With DFT (LDA), we obtain for B1 Sn3 Zr5 (space group P6₃/mcm, #193) a N(E) within ~0.4 eV of E_F of 0.623 states/eV per atom.